Simulation summary

Formula  Symmetry  Functional  V/N [Å^3/atom]
Pd2P  Fm-3m  PBEsol  15